Computed values

At the r2SCAN+U level, KLi3Fe(C2O4)3 in C2/c shows a magnetic moment of 0.17 μB per atom.
According to r²SCAN, La10Sn3P3 in P-62m has a magnetic moment of 0.00 μB per atom.
At the r²SCAN level, YMoMnSi2 in I-4m2 shows a magnetic moment of 0.56 μB per atom.
At the r²SCAN level, Ni14CuSi in Amm2 shows a magnetic moment of 0.53 μB per atom.
According to r²SCAN, Y2ScAl in Imm2 has a magnetic moment of 0.00 μB per atom.
According to r2SCAN+U, Fr2CoF6 in Fm-3m has a magnetic moment of 0.11 μB per atom.
At the r2SCAN+U+rVV10 level, Tl2MnBrCl3 in Immm shows a magnetic moment of 0.00 μB per atom.
At the r²SCAN level, Ag2Pd2RhO6 in C2/m shows a magnetic moment of 0.00 μB per atom.
According to r²SCAN, Fr2NpO4 in I4/mmm has a magnetic moment of 0.00 μB per atom.
According to r2SCAN+U, NaLiMnCl6 in P312 has a magnetic moment of 0.33 μB per atom.
At the r2SCAN+U level, BaAcMnO4 in I4mm shows a magnetic moment of 0.57 μB per atom.
According to r2SCAN+U, Sr2NbMoO6 in P2_1/c has a magnetic moment of 0.00 μB per atom.